HSEsol run on HfCoNiIn in F-43m, (110) surface, 4.4 Å film finished: calculated bandgap energy = 0.00 eV
r²SCAN run on orthorhombic TiWMo4Cr2C8 in Fmm2 (remark: doubtful: it includes the strain energy of another functional's geometry) finished: E_form = -0.08 eV atom⁻¹
r²SCAN0 run on rhombohedral K4ZnSb2 in R-3m, Cu substituting for Zn (Cu_Zn), 1 in every 4 substituted (remark: doubtful: differences from other cells or methods may come from unequal k-meshes, smearings or other settings) finished: calculated max. energy gap near EF = 1.234 eV, calculated HOMO-LUMO energy gap ΔEHL = 1.234 eV
PBEsol run on orthorhombic Ti2Ru(110) surface in Cmcm, 8.9 Å thick layer finished: surface formation energy = 2.72 J m⁻²
r²SCAN run on monoclinic RhNbO4(001) surface in P2/c, 12.8 Å thick layer finished: electron affinity χ = 5.52 eV
PBEsol run on trigonal NbPt3Ni8 in P3m1 finished: average DOS within approximately ±0.4 eV of the Fermi level = 1.331 states/eV per atom, spin polarisation in the vicinity of the Fermi level = -28.37 %, maximum local spin moment = 0.526 Bohr magnetons
r²SCAN run on O3-type NaCoO2(11-20) surface, 7.2 Å thick layer (remark: doubtful: the run may have ended in a false, metastable or unconverged electronic or spin state) finished: net magnetic moment μ = 0.80 μB per atom
r²SCAN+rVV10 run on orthorhombic Ba2Zn4Ga3Ge in C222 finished: average DOS within approximately ±0.4 eV of the Fermi level = 0.416 states/eV per atom
SevenNet-l3i5 (machine-learned potential) run on orthorhombic Ca3Mg3Ni4O12 in Cmmm finished: atomic volume = 11.5 A^3/atom
PET-MAD-S 1.6 (machine-learned potential) run on trigonal SnSi3 in P3m1, neutral Si monovacancy (V_Si) (site 4 of 9), supercell size: 36 atoms, chemical potential limit: Si-rich finished: E_form = 3.73 eV
HSE06 run on trigonal SnAu2InBi in P3m1 finished: average DOS within approximately ±0.4 eV of the Fermi level = 0.341 states/eV per atom
r²SCAN+D3(BJ)-ATM run on trigonal TaV3Ga2C2 in P3m1 (remark: doubtful: it includes the strain energy of another functional's geometry) finished: E_form = -0.60 eV atom⁻¹